EAM (force field) gives Ti3Cu4 [I4/mmm] (+2.4% biaxial strain in the (001) plane, other dimensions held) an energy relative to the unstrained cell of 10.69 meV/atom and a mean in-plane stress, positive in tension of 4.541 GPa.